DFT results

Within WC, wurtzite CdS in P6_3mc, no. 186 is found to have an electron effective mass of 0.12 m_e. When it is measured, the electron mass is 0.2 m_e (at Γ).
the barium hafnium vanadium oxide BaHfV2O7 in Imma, no. 74 was studied in PET-OMat-S (machine-learned potential) (remark: without LO-TO splitting), where its highest zone-center phonon equals 955 cm-1.
the magnesium hafnium oxide Mg3Hf2O7 in Cmc2_1, no. 36 was studied in PBE0@PBE, where its computed smallest direct gap equals 6.978 eV.
Within PET-OMat-S (machine-learned potential), GeO6Si2 in C2, no. 5 (-2.4% uniaxial strain along [100]) is found to have an energy relative to the unstrained cell of 1.677 meV/atom and a uniaxial stress, positive in tension of -1.641 GPa.
the silver gallium telluride AgGaTe2 in I-42d, no. 122 was studied in PBEsol+D3, where its computed band gap equals 0.39 eV. Experimentally, it has a band gap of 1.32 eV (chalcopyrite, 300 K).
Within DFT-LDA, the niobium tungsten sulfide NbWS4 in P-6m2, no. 187 is found to have a density of states within about 0.2 eV of the Fermi level of 0.450 states/eV per atom.
the gallium aluminum phosphide GaAl6P7 in Cm, no. 8 was studied in MACE-MPA-0+D3(BJ) (machine-learned potential), where its shear modulus (Hill average) equals 43.15 GPa, its Young's modulus (Hill average) equals 113.1 GPa, its Poisson's ratio (Hill average) equals 0.310, its Vickers hardness (empirical estimate) equals 6.516 GPa, its longitudinal speed of sound in a polycrystal equals 7.707 km/s and its transverse speed of sound in a polycrystal equals 4.045 km/s.
ferroelectric LiNbO3 (started as Cc) was studied in GGA-PBE, where its computed smallest direct gap equals 3.527 eV. In experiments on it, the smallest direct gap is 3.9 eV (single crystal, 298 K, direct transition).